Relaxed structures from a DFT study of these cases:
- Sn on Ga's site with added H near the interface of amorphous HfO2 on amorphous InGa3Zn2O8
- Sn on Ga's site near the interface of amorphous HfO2 on amorphous InGa3Zn2O8

They can include metastable forms and reference structures, such as a clean host or a free molecule. Learned potentials proposed many of the starting structures, and made any amorphous part.

A periodic cell (Ga29HHf40In10O160SnZn20, charge +2), relaxed in r2SCAN:
261
Lattice="11 0 0 0 11 0 0 0 25.96" pbc="T T T"
O 0.547 1.297 0.324
Ga 0.882 4.817 0.33
Ga 1.851 9.3 0.573
O 4.347 10.894 0.634
O 4.633 5.647 0.653
O 3.465 8.332 0.921
Zn 4.778 1.812 0.979
In 9.654 2.422 1.032
O 10.332 5.788 1.038
O 0.639 7.963 0.985
O 7.682 9.931 1.348
O 7.222 5.808 1.714
Zn 7.139 7.921 1.747
Zn 7.276 0.788 1.757
O 1.915 5.552 1.793
In 9.754 9.818 1.847
O 0.95 10.345 1.875
Ga 1.333 1.291 2.051
O 3.124 1.92 2.092
Zn 5.885 4.401 2.055
Ga 4.533 9.676 2.061
O 6.272 2.471 2.151
O 0.641 3.088 2.313
In 3.72 6.552 2.32
O 9.057 7.748 2.346
O 9.327 0.867 2.469
O 8.895 3.68 2.543
Ga 8.933 5.559 2.547
Ga 0.612 6.764 2.469
Zn 2.675 3.714 2.723
O 5.362 8.031 2.75
O 5.723 10.951 3.023
O 4.375 4.604 3.306
O 3.224 10.086 3.296
Zn 3.979 0.881 3.618
Zn 7.625 2.776 3.648
O 10.589 5.739 3.629
O 1.488 7.899 3.68
Ga 1.355 9.804 3.688
Ga 0.207 4.012 3.885
O 1.083 0.783 4.004
O 10.23 9.656 4.018
O 8.144 5.978 4.307
In 10.027 0.758 4.533
O 1.935 4.293 4.548
O 3.677 6.756 4.46
In 9.058 7.886 4.497
Ga 6.721 10.616 4.505
Ga 5.509 7.807 4.603
O 7.137 8.869 4.779
O 7.976 0.978 4.899
O 10.213 2.9 4.972
Ga 3.568 4.982 5.055
O 3.562 1.825 5.172
O 6.69 3.404 5.183
Ga 2.606 8.016 5.364
Ga 7.202 5.102 5.595
O 1.679 9.651 5.595
O 4.357 8.806 5.728
O 5.939 6.44 5.754
O 5.808 0.364 5.947
In 1.913 0.916 6.03
Zn 4.995 2.693 6.008
O 9.826 7.756 6.436
Zn 0.061 9.252 6.635
O 10.587 0.171 6.692
Ga 7.353 1.374 6.663
O 4.186 4.388 6.687
Ga 10.446 3.211 6.752
Ga 4.723 10.218 6.835
O 2.335 6.997 6.953
O 1.085 2.489 7.18
O 10.506 4.957 7.261
O 7.934 5.087 7.318
Zn 5.879 7.404 7.347
O 3.258 0.07 7.525
O 9.002 2.28 7.515
O 6.201 2.474 7.646
Ga 9.182 6.456 7.585
Zn 1.074 5.757 7.722
O 7.772 0.033 7.905
O 5.659 9.242 8.103
Ga 9.583 0.437 8.276
O 7.592 7.465 8.405
O 1.137 9.123 8.367
Ga 4.63 4.485 8.512
Ga 3.079 7.242 8.649
O 4.744 6.426 8.678
Ga 7.507 9.355 8.721
In 7.841 3.511 8.824
Zn 1.699 2.551 8.912
O 9.409 9.574 9.004
Ga 2.465 10.3 8.997
O 3.744 2.947 9.125
H 4.506 9.028 9.095
Zn 5.49 1.636 9.193
O 10.328 6.766 9.15
O 2.091 5.896 9.432
Ga 10.809 8.538 9.469
O 3.57 8.84 9.47
O 6.176 4.545 9.646
O 1.836 0.725 9.936
O 9.834 1.092 10.025
In 6.516 6.585 10.108
O 4.554 0.442 10.286
O 7.177 1.995 10.252
O 1.128 3.266 10.621
O 8.969 4.151 10.608
O 6.853 9.235 10.557
Ga 9.71 5.834 10.685
Zn 0.293 0.213 11.021
Ga 1.875 4.957 11.043
O 0.759 9.159 10.999
In 3.263 2.069 11.079
O 8.384 6.993 11.12
Ga 8.297 0.773 11.195
Ga 5.505 10.348 11.383
O 3.475 4.2 11.56
O 0.231 5.665 11.675
Zn 7.368 3.349 11.804
O 5.438 6.594 11.85
O 9.273 10.173 11.847
Ga 8.187 8.692 11.854
In 10.455 2.961 12.082
O 6.744 0.278 12.387
Ga 4.815 5.01 12.468
O 4.505 9.331 12.486
O 8.619 1.954 12.613
Sn 1.158 8.182 12.622
O 0.35 1.089 12.783
O 2.274 6.571 12.825
O 3.251 1.211 12.919
O 6.035 3.767 13.07
Zn 5.71 7.942 13.246
O 1.15 3.643 13.392
O 10.519 7.519 13.453
O 7.582 8.283 13.493
Zn 10.056 10.69 13.525
O 9.586 4.323 13.625
Hf 0.224 5.456 13.823
Zn 3.64 10.385 13.755
Hf 1.871 1.927 14.212
O 4.233 5.356 14.238
O 2.154 8.809 14.227
Hf 7.18 0.984 14.253
Zn 8.949 7.573 14.689
Hf 3.164 6.98 14.776
O 8.62 10.814 14.903
O 4.917 7.931 15.006
O 5.595 1.967 15.113
O 0.117 10.497 15.095
Hf 5.239 3.916 15.232
O 1.598 5.743 15.299
O 5.94 10.542 15.251
O 2.876 0.124 15.363
O 8.484 2.293 15.366
O 3.078 3.004 15.499
O 10.007 5.978 15.523
O 6.97 5.03 15.56
Hf 8.806 4.269 15.652
O 0.632 1.902 15.839
Hf 9.862 0.916 16.158
Hf 1.356 9.488 16.249
O 7.942 7.88 16.28
Hf 4.593 0.651 16.438
Hf 6.149 8.836 16.438
O 2.581 7.737 16.635
O 10.871 8.104 16.808
O 10.929 4.082 16.943
Hf 0.582 6.176 17.042
Hf 1.811 3.043 17.192
O 5.243 4.079 17.205
O 4.641 9.834 17.487
O 8.402 4.408 17.622
O 5.416 7.289 17.631
O 10.008 10.443 17.589
O 6.004 1.224 17.769
O 3.465 1.856 17.907
O 9.476 1.892 17.925
Hf 6.76 5.679 17.863
Hf 9.038 8.563 17.902
O 2.047 10.225 17.905
O 2.105 4.913 17.991
O 7.31 9.705 18.048
Hf 3.591 8.136 18.456
O 0.996 1.841 18.678
Hf 10.021 3.706 18.84
O 8.15 6.893 18.771
Hf 5.271 2.881 18.889
O 10.7 5.813 18.863
O 1.631 7.615 19.077
Hf 10.168 0.536 19.298
Hf 6.563 0.112 19.44
Hf 2.663 0.544 19.405
O 6.058 4.821 19.488
O 10.085 8.451 19.645
O 3.8 6.485 19.675
O 6.969 2.176 19.883
Hf 1.765 5.699 19.939
O 4.663 0.995 20.049
O 3.41 9.5 20.043
O 8.796 4.554 20.177
O 8.48 10.867 20.223
O 0.688 3.989 20.306
O 0.807 10.796 20.255
O 9.838 2.176 20.517
O 4.156 3.481 20.46
Hf 9.44 6.485 20.466
Hf 0.887 8.79 20.629
O 6.227 9.835 21.046
O 2.36 1.677 21.169
Hf 4.733 5.362 21.208
O 0.384 6.781 21.319
Hf 7.695 3.316 21.378
O 8.096 7.698 21.373
Hf 0.559 2.408 21.553
O 2.653 5.604 21.758
Hf 4.407 9.077 21.862
Hf 8.2 9.63 21.899
Hf 4.22 2.053 22.045
O 6.634 4.918 22.012
O 5.328 7.218 22.017
O 2.314 8.43 22.131
O 10.351 9.44 22.054
O 9.117 5.624 22.436
O 6.245 2.166 22.528
O 4.189 10.989 22.52
O 4.252 4 22.92
O 8.715 2.839 23.049
Hf 7.28 6.667 22.964
Hf 1.647 6.753 23.123
O 0.459 0.963 23.245
O 0.488 3.545 23.165
O 7.295 8.689 23.547
O 8.756 10.751 23.567
Hf 10.756 10.169 23.859
Hf 9.649 4.445 23.988
O 4.303 8.936 24.001
O 3.187 1.754 24.069
O 0.42 8.207 24.1
Hf 7.113 2.183 24.433
O 5.854 5.962 24.439
O 3.146 6.337 24.406
O 6.082 0.288 24.646
O 0.357 5.792 24.593
Hf 3.935 10.877 24.554
Hf 1.258 2.221 24.671
O 8.608 6.456 24.737
Hf 4.14 4.444 24.827
O 1.943 10.273 24.99
O 8.069 3.862 25.216
Hf 7.53 9.977 25.182
Hf 4.691 7.457 25.287
O 5.437 2.971 25.436
Hf 10.265 7.333 25.523
O 10.698 3.502 25.559
O 2.342 3.829 25.567
O 9.658 9.377 25.596
Zn 7.208 5.474 25.808
O 8.196 1.183 25.876
O 6.336 8.356 25.943

A periodic cell (Ga29Hf40In10O160SnZn20, charge -1), relaxed in r2SCAN:
260
Lattice="11 0 0 0 11 0 0 0 25.96" pbc="T T T"
O 6.298 8.372 0.01
Ga 0.833 4.863 0.214
O 0.529 1.286 0.326
Ga 1.793 9.312 0.565
O 4.348 10.943 0.647
O 4.491 5.739 0.711
O 0.598 7.941 0.804
O 3.434 8.434 0.917
Zn 4.739 1.866 0.958
O 10.231 5.824 0.964
In 9.649 2.431 1.067
O 7.625 9.95 1.362
O 1.797 5.48 1.713
O 7.133 5.839 1.715
Zn 7.221 0.816 1.805
Zn 7.031 7.947 1.814
In 9.697 9.813 1.88
O 0.901 10.312 1.899
Ga 1.305 1.256 2.083
O 3.066 1.97 2.053
O 6.195 2.532 2.148
Zn 5.735 4.49 2.096
Ga 4.493 9.727 2.097
O 0.51 3.008 2.336
Ga 0.486 6.749 2.313
O 8.994 7.761 2.341
O 9.258 0.864 2.493
O 8.823 3.705 2.535
Ga 8.846 5.587 2.54
In 3.465 6.678 2.47
Zn 2.557 3.764 2.637
O 5.206 8.025 2.844
O 5.707 0.001 3.064
O 1.68 7.837 3.206
O 4.215 4.706 3.283
O 3.229 10.222 3.325
Zn 4.008 1.018 3.61
O 10.532 5.762 3.569
Zn 7.543 2.829 3.663
Ga 1.452 9.684 3.686
Ga 0.097 4.022 3.871
O 1.096 0.746 4.008
O 10.208 9.613 4.032
O 8.08 6 4.294
In 9.992 0.758 4.518
O 1.834 4.162 4.523
In 8.962 7.903 4.514
Ga 6.574 10.607 4.622
O 3.502 6.654 4.72
Ga 5.433 7.805 4.712
O 7.052 8.857 4.68
O 10.119 2.887 4.947
O 7.925 0.883 5.027
O 3.66 2.115 5.08
O 6.502 3.528 5.053
Ga 3.486 4.798 5.093
O 1.574 9.311 5.515
Ga 7.138 5.123 5.597
Ga 2.67 7.895 5.799
In 1.924 1.315 5.91
O 5.931 6.473 5.86
O 4.329 8.781 5.878
O 5.73 0.222 6.149
Zn 5.104 2.674 6.188
O 10.781 0.365 6.509
O 9.645 7.864 6.487
Zn 10.925 9.344 6.474
Ga 10.348 3.284 6.72
O 4.109 4.36 6.787
O 10.597 5.08 6.836
Ga 7.405 0.936 6.869
O 1.062 2.72 7.237
O 8.048 4.904 7.205
Ga 4.584 10.075 7.21
O 3.074 0.27 7.336
O 2.049 7.102 7.33
Ga 9.213 6.352 7.502
Zn 5.811 7.406 7.498
O 9.121 2.227 7.629
O 6.366 2.252 7.647
Zn 1.12 5.473 7.822
O 8.337 10.681 7.892
O 6.058 9.261 7.957
Ga 9.971 0.538 8.242
O 7.633 7.221 8.437
O 0.449 9.756 8.4
Ga 4.261 4.604 8.688
O 3.494 9.117 8.666
Ga 2.212 10.38 8.736
In 7.78 3.468 8.792
Ga 7.704 9.124 8.81
O 4.641 6.56 8.864
Zn 1.714 2.437 8.951
O 10.399 6.449 9.018
Ga 2.938 7.365 8.989
O 3.751 2.807 9.147
Zn 5.482 1.71 9.27
O 2.421 5.308 9.277
Ga 10.952 8.247 9.377
O 6.043 4.487 9.561
O 9.325 8.88 9.851
O 1.831 0.624 10.006
O 9.957 0.929 10.046
O 7.238 1.932 10.245
In 6.502 6.492 10.156
O 1.548 7.835 10.217
O 4.639 0.425 10.341
O 8.967 4.031 10.545
Ga 9.709 5.717 10.631
O 6.88 9.123 10.585
O 1.165 3.066 10.703
Ga 1.897 4.763 11.018
In 3.28 1.923 11.101
Zn 0.347 0.096 11.215
Ga 8.387 0.75 11.216
O 8.341 6.714 11.237
Ga 5.598 10.275 11.366
O 3.518 4.098 11.596
O 0.254 5.443 11.583
Ga 8.46 8.601 11.631
Zn 7.406 3.339 11.769
O 5.405 6.573 11.888
O 9.379 10.251 11.975
In 10.502 3.003 12.172
O 6.799 0.275 12.388
Sn 1.309 8.507 12.377
Ga 4.82 4.978 12.483
O 4.569 9.31 12.501
O 8.644 1.986 12.623
O 0.377 1.158 12.918
O 2.198 6.693 12.892
O 3.29 1.198 12.992
O 6.103 3.779 13.076
Zn 5.869 7.964 13.211
O 10.624 7.594 13.264
O 7.736 8.338 13.317
O 1.248 3.73 13.416
O 9.684 4.419 13.625
Zn 10.152 10.593 13.637
Hf 0.336 5.653 13.733
Zn 3.629 10.358 13.743
Hf 7.257 1.025 14.21
Hf 1.906 2.016 14.204
O 4.248 5.333 14.243
O 2.275 8.84 14.345
Zn 9.036 7.652 14.546
Hf 3.192 7.016 14.732
O 5.026 7.889 14.983
O 8.652 10.877 14.962
O 5.683 1.999 15.11
Hf 5.327 3.954 15.216
O 0.139 10.524 15.231
O 5.973 10.567 15.241
O 8.579 2.378 15.348
O 1.65 5.773 15.297
O 2.914 0.155 15.417
O 3.161 3.018 15.55
O 10.085 6.101 15.485
Hf 8.918 4.358 15.608
O 7.034 5.082 15.567
O 0.684 1.959 15.851
Hf 9.899 0.984 16.177
O 8.024 7.998 16.186
Hf 1.502 9.518 16.203
Hf 4.644 0.688 16.389
Hf 6.181 8.847 16.397
O 2.627 7.684 16.686
O 10.949 8.178 16.84
O 10.95 4.141 16.922
Hf 0.636 6.25 16.999
Hf 1.855 3.074 17.187
O 5.311 4.091 17.208
O 4.674 9.848 17.461
O 8.456 4.463 17.601
O 5.471 7.308 17.642
O 9.933 10.51 17.639
O 6.02 1.242 17.782
Hf 9.073 8.605 17.848
O 3.49 1.889 17.932
O 9.496 1.953 17.948
Hf 6.786 5.678 17.851
O 2.117 10.213 17.936
O 2.126 4.934 18.008
O 7.312 9.701 18.072
Hf 3.638 8.17 18.446
O 1.016 1.873 18.687
O 8.177 6.929 18.733
Hf 10.046 3.767 18.81
Hf 5.283 2.894 18.889
O 10.736 5.868 18.85
O 1.667 7.668 19.117
Hf 10.153 0.58 19.321
Hf 6.562 0.111 19.429
Hf 2.679 0.565 19.39
O 6.079 4.833 19.498
O 10.082 8.485 19.64
O 3.82 6.494 19.665
O 6.976 2.196 19.889
Hf 1.769 5.742 19.913
O 4.674 1.013 20.065
O 3.466 9.525 20.058
O 8.797 4.593 20.151
O 0.81 10.83 20.246
O 8.461 10.912 20.248
O 0.693 4.034 20.314
Hf 9.434 6.527 20.433
O 9.833 2.226 20.537
O 4.163 3.496 20.466
Hf 0.869 8.828 20.613
O 6.222 9.849 21.058
O 2.366 1.694 21.18
Hf 4.721 5.375 21.195
O 0.363 6.821 21.316
Hf 7.703 3.35 21.357
O 8.094 7.721 21.386
Hf 0.571 2.449 21.537
O 2.643 5.644 21.747
Hf 4.403 9.097 21.875
Hf 8.173 9.661 21.907
O 6.611 4.929 22.024
O 5.322 7.232 22.015
O 10.31 9.52 22.031
Hf 4.217 2.064 22.053
O 2.3 8.475 22.13
O 9.089 5.62 22.413
O 4.193 0.004 22.54
O 6.236 2.192 22.526
O 4.215 4.017 22.928
O 8.692 2.839 23.044
Hf 7.241 6.684 22.956
Hf 1.625 6.798 23.093
O 0.436 0.986 23.231
O 0.465 3.554 23.163
O 7.277 8.71 23.563
O 8.711 10.794 23.578
Hf 10.709 10.213 23.847
Hf 9.609 4.447 23.963
O 0.326 8.234 24.01
O 4.285 8.941 24.022
O 3.159 1.74 24.077
Hf 7.09 2.2 24.433
O 3.101 6.384 24.401
O 0.303 5.818 24.532
O 5.796 5.98 24.471
O 6.054 0.314 24.648
Hf 3.908 10.872 24.573
Hf 1.238 2.216 24.674
O 8.528 6.45 24.7
Hf 4.115 4.5 24.825
O 1.9 10.281 24.976
O 8.03 3.884 25.194
Hf 7.485 9.998 25.204
O 5.405 3.016 25.418
Hf 10.181 7.374 25.433
Hf 4.63 7.471 25.369
O 10.661 3.502 25.547
O 2.304 3.852 25.498
O 9.601 9.408 25.59
Zn 7.163 5.476 25.819
O 8.156 1.215 25.907

A periodic cell (Ga29Hf40In10O160SnZn20, net moment 1 μB), relaxed in r2SCAN:
260
Lattice="11 0 0 0 11 0 0 0 25.96" pbc="T T T"
O 6.29 8.377 0.01
Ga 0.829 4.859 0.22
O 0.529 1.285 0.322
Ga 1.787 9.313 0.561
O 4.333 10.949 0.646
O 4.483 5.737 0.717
O 0.593 7.942 0.797
O 3.43 8.437 0.92
Zn 4.732 1.869 0.958
O 10.226 5.823 0.965
In 9.639 2.437 1.062
O 7.624 9.949 1.361
O 1.79 5.48 1.721
O 7.128 5.844 1.717
Zn 7.215 0.819 1.797
Zn 7.027 7.948 1.81
In 9.697 9.813 1.874
O 0.903 10.313 1.899
Ga 1.303 1.26 2.078
O 3.064 1.976 2.061
O 6.182 2.543 2.149
Zn 5.717 4.504 2.099
Ga 4.485 9.732 2.095
O 0.505 3.01 2.326
Ga 0.474 6.753 2.31
O 8.993 7.765 2.341
O 9.257 0.865 2.479
O 8.819 3.706 2.542
Ga 8.84 5.588 2.542
In 3.449 6.689 2.48
Zn 2.559 3.769 2.645
O 5.194 8.027 2.856
O 5.704 0.006 3.053
O 1.668 7.845 3.199
O 4.204 4.731 3.303
O 3.235 10.222 3.34
Zn 4.008 1.025 3.61
O 10.527 5.766 3.571
Zn 7.524 2.832 3.661
Ga 1.457 9.686 3.685
Ga 0.091 4.024 3.855
O 1.092 0.748 4.006
O 10.197 9.622 4.039
O 8.077 6.012 4.296
In 9.984 0.774 4.496
O 1.822 4.144 4.534
In 8.952 7.914 4.51
Ga 6.573 10.617 4.61
Ga 5.419 7.818 4.718
O 7.04 8.866 4.698
O 3.455 6.666 4.752
O 10.123 2.899 4.947
O 7.911 0.911 5
O 3.654 2.109 5.092
O 6.496 3.538 5.062
Ga 3.456 4.817 5.107
O 1.573 9.324 5.521
Ga 7.133 5.136 5.592
Ga 2.653 7.906 5.842
In 1.917 1.31 5.906
O 5.91 6.473 5.855
O 4.321 8.771 5.92
O 5.728 0.231 6.139
Zn 5.083 2.711 6.186
Zn 10.908 9.358 6.447
O 10.761 0.366 6.489
O 9.647 7.87 6.487
Ga 10.354 3.298 6.714
Ga 7.39 0.981 6.838
O 4.072 4.381 6.811
O 10.614 5.083 6.901
O 8.051 4.923 7.2
Ga 4.588 10.102 7.207
O 1.037 2.677 7.259
O 3.075 0.27 7.351
O 2.02 7.159 7.405
Ga 9.216 6.366 7.503
Zn 5.805 7.418 7.485
O 9.088 2.247 7.588
O 6.343 2.279 7.643
Zn 1.111 5.519 7.906
O 8.305 10.705 7.862
O 6.03 9.27 7.977
Ga 9.935 0.571 8.188
O 7.636 7.237 8.425
O 0.454 9.777 8.39
Ga 4.278 4.632 8.702
Ga 2.209 10.39 8.746
In 7.775 3.486 8.782
O 3.494 9.132 8.751
Ga 7.69 9.144 8.778
O 4.657 6.58 8.872
Zn 1.732 2.48 8.961
O 10.42 6.494 9.036
Ga 2.96 7.387 9.035
O 3.741 2.843 9.164
Zn 5.474 1.732 9.263
O 2.428 5.404 9.375
Ga 10.92 8.296 9.355
O 6.053 4.511 9.57
O 9.299 8.928 9.816
O 1.831 0.62 10.037
O 9.899 0.991 9.987
O 7.223 1.961 10.245
In 6.518 6.522 10.156
O 4.647 0.441 10.339
O 1.499 7.953 10.315
O 8.984 4.042 10.539
Ga 9.729 5.723 10.635
O 6.876 9.101 10.575
O 1.189 3.084 10.721
Zn 0.28 0.241 11.139
In 3.294 1.924 11.117
Ga 1.938 4.774 11.109
Ga 8.374 0.762 11.191
O 8.371 6.737 11.229
Ga 5.6 10.264 11.338
O 3.558 4.066 11.636
O 0.257 5.442 11.611
Ga 8.478 8.623 11.601
Zn 7.433 3.352 11.762
O 5.441 6.564 11.908
O 9.49 10.25 11.923
In 10.508 3.002 12.174
O 6.844 0.229 12.359
Sn 1.38 8.32 12.399
Ga 4.867 4.962 12.497
O 4.582 9.29 12.477
O 8.662 1.97 12.608
O 0.399 1.137 12.895
O 2.273 6.554 12.857
O 3.313 1.168 12.998
O 6.152 3.772 13.09
Zn 5.914 7.972 13.21
O 10.685 7.585 13.258
O 7.79 8.363 13.302
O 1.263 3.704 13.424
O 9.695 4.379 13.645
Zn 10.158 10.579 13.63
Hf 0.337 5.587 13.762
Zn 3.701 10.342 13.754
Hf 7.263 1.006 14.2
Hf 1.925 1.975 14.213
O 4.277 5.301 14.265
O 2.279 8.784 14.253
Zn 9.033 7.632 14.556
Hf 3.237 6.974 14.745
O 8.659 10.86 14.944
O 5.04 7.886 14.965
O 5.695 1.983 15.102
Hf 5.381 3.941 15.227
O 0.154 10.509 15.21
O 5.96 10.556 15.221
O 8.569 2.357 15.343
O 1.659 5.765 15.305
O 2.919 0.093 15.402
O 10.078 6.101 15.461
O 3.172 2.957 15.552
Hf 8.937 4.328 15.644
O 7.061 5.078 15.578
O 0.683 1.942 15.844
Hf 9.901 0.966 16.175
O 8.018 7.997 16.182
Hf 1.511 9.505 16.199
Hf 4.638 0.7 16.391
Hf 6.179 8.852 16.412
O 2.657 7.705 16.649
O 10.954 8.166 16.826
O 10.931 4.138 16.901
Hf 0.633 6.241 17.013
Hf 1.851 3.06 17.187
O 5.316 4.08 17.21
O 4.669 9.853 17.467
O 8.447 4.441 17.619
O 5.465 7.301 17.632
O 9.933 10.497 17.626
O 6.016 1.234 17.773
Hf 9.073 8.596 17.847
O 3.486 1.876 17.928
O 9.501 1.942 17.937
Hf 6.787 5.672 17.865
O 2.089 10.213 17.921
O 2.119 4.925 17.996
O 7.311 9.694 18.065
Hf 3.637 8.158 18.452
O 1.014 1.872 18.674
O 8.175 6.921 18.73
Hf 10.048 3.752 18.826
O 10.728 5.85 18.844
Hf 5.28 2.887 18.897
O 1.662 7.647 19.083
Hf 10.146 0.567 19.317
Hf 6.554 0.103 19.429
Hf 2.675 0.558 19.392
O 6.08 4.823 19.505
O 10.086 8.474 19.628
O 3.817 6.487 19.664
O 6.972 2.185 19.885
Hf 1.768 5.729 19.918
O 3.442 9.516 20.049
O 4.668 1.006 20.059
O 8.802 4.582 20.161
O 0.806 10.823 20.235
O 8.455 10.901 20.238
O 0.695 4.023 20.309
Hf 9.432 6.521 20.441
O 9.837 2.214 20.525
O 4.157 3.491 20.466
Hf 0.875 8.819 20.601
O 6.214 9.842 21.051
O 2.361 1.687 21.17
Hf 4.718 5.369 21.207
O 0.368 6.814 21.3
Hf 7.688 3.346 21.36
O 8.088 7.717 21.379
Hf 0.566 2.436 21.543
O 2.641 5.638 21.748
Hf 4.394 9.09 21.879
Hf 8.17 9.656 21.904
O 6.608 4.926 22.03
O 5.316 7.227 22.015
O 10.311 9.514 22.017
Hf 4.208 2.061 22.059
O 2.296 8.466 22.122
O 9.091 5.63 22.415
O 6.227 2.188 22.521
O 4.185 10.998 22.535
O 4.212 4.016 22.928
O 8.686 2.841 23.037
Hf 7.239 6.684 22.961
Hf 1.62 6.791 23.097
O 0.434 0.984 23.226
O 0.461 3.553 23.159
O 7.275 8.707 23.56
O 8.711 10.789 23.57
Hf 10.709 10.207 23.838
Hf 9.605 4.445 23.963
O 0.318 8.227 24
O 4.281 8.937 24.019
O 3.155 1.738 24.069
Hf 7.082 2.198 24.432
O 3.096 6.384 24.4
O 0.3 5.814 24.533
O 5.792 5.98 24.475
O 6.049 0.311 24.645
Hf 3.902 10.869 24.571
Hf 1.234 2.216 24.673
O 8.522 6.443 24.702
Hf 4.111 4.5 24.829
O 1.894 10.276 24.968
O 8.029 3.877 25.197
Hf 7.483 9.998 25.203
O 5.4 3.014 25.414
Hf 10.176 7.371 25.429
Hf 4.626 7.469 25.373
O 10.658 3.501 25.544
O 2.301 3.849 25.5
O 9.6 9.407 25.584
Zn 7.16 5.467 25.823
O 8.148 1.211 25.903
